Computed values

| compound | symmetry | case | theory | result |
|---|---|---|---|---|
| Ir$_2$RuY$_5$ | #55 | 99Ru Mössbauer spectrum | r²SCAN | Ru Mössbauer shift δ (w.r.t. Ru metal) 0.36 mm/s; signed quadrupole coupling constant (QCC) of Ru -0.68 mm/s; Ru-site V$_{zz}$ -8.84 ×10²¹ V/m²; asymmetry parameter of the electric field gradient at Ru 0.56 |
| Mn3SnO8 | P2 | 119Sn Mössbauer spectrum | r²SCAN | Sn isomer shift relative to CaSnO$_3$ or SnO$_2$ 0.12 mm/s; quadrupolar splitting for Sn 0.49 mm/s; Sn-site V$_{zz}$ -5.44 ×10²¹ V/m²; asymmetry parameter of the electric field gradient at Sn 0.73 |
| Zn$_3$CuHf$_2$ | #69 | - | r²SCAN | g(E$_F$) 0.66 per eV per atom |
| Mn6Co5Rh | Immm | - | r²SCAN | shortest Mn–Co distance 2.45 Å; shortest Mn–Rh distance 2.52 Å |
| Pr$_4$NS$_3$Cl$_3$ | #186 | - | r²SCAN | conduction-band effective mass 3.40 m0 |
| Zn$_2$Fe$_6$B | #225 | - | r²SCAN | electron occupation of the 3d subshell per iron atom 6.8; mean energy of the filled iron 3d states measured from the Fermi level -2.81 eV; electron occupation of the 3d subshell per zinc atom 10; mean energy of the filled zinc 3d states measured from the Fermi level -7.43 eV; electron occupation of the 2p subshell per boron atom 2.9; mean energy of the filled boron 2p states measured from the Fermi level -4.48 eV |
| Y$_3$La$_4$CaTe$_8$ | #166 | - | r2SCAN+rVV10 | imaginary part of the interband dielectric function at 3 eV 1.9; imaginary part of the interband dielectric function at 5 eV 9.7 |
| RhMn$_2$ | #62 | - | r²SCAN | plasma frequency ω$_p$ 3.16 eV; root-mean-square Fermi velocity 3.71 ×10⁵ m/s; ρ$_0$ × λ 19.4 ×10⁻¹⁶ Ω m²; lowest plasma frequency ω$_p$ 2.63 eV; maximum plasma frequency 3.98 eV; best-axis ρλ 11.7 ×10⁻¹⁶ Ω m² |